First-principles data

When Mn4Fe2Ga3 [P-3m1] is calculated with DFT-r2SCAN, the G is 44 GPa and the modulus of elasticity in tension is 115 GPa.
When Al2GeTe [Pmc21] is calculated with r2SCAN+rVV10, the G is 32 GPa and the modulus of elasticity in tension is 80 GPa.
When NaPt3Si2 [Imm2] is calculated with DFT-r2SCAN, the G is 41 GPa and the modulus of elasticity in tension is 113 GPa.
We ran r2SCAN+rVV10 on Y3CoO6 [Cmc21] and found that its G is 61 GPa and its modulus of elasticity in tension is 160 GPa.
When Pb31RuSe32 [Fmm2] is calculated with r2SCAN+rVV10, the G is 27 GPa and the modulus of elasticity in tension is 69 GPa.
We ran DFT-r2SCAN on Fe7Co24As [Pm-3m] and found that its G is 66 GPa and its modulus of elasticity in tension is 179 GPa.
We ran DFT-r2SCAN on Ge3As2P [C2/m] and found that its G is 18 GPa and its modulus of elasticity in tension is 44 GPa.
We ran r2SCAN+rVV10 on PbNb6Te8 [P-3] and found that its G is 49 GPa and its modulus of elasticity in tension is 121 GPa.
When YCu4Ag [F-43m] is calculated with DFT-r2SCAN, the G is 42 GPa and the modulus of elasticity in tension is 112 GPa.
When MgPd3 [Imm2] is calculated with DFT-r2SCAN, the G is 45 GPa and the modulus of elasticity in tension is 122 GPa.
We ran DFT-r2SCAN on CaMgF4 [C2/c] and found that its G is 43 GPa and its modulus of elasticity in tension is 111 GPa.
When Ga4Se3 [Pnnm] is calculated with r2SCAN+rVV10, the G is 26 GPa and the modulus of elasticity in tension is 64 GPa.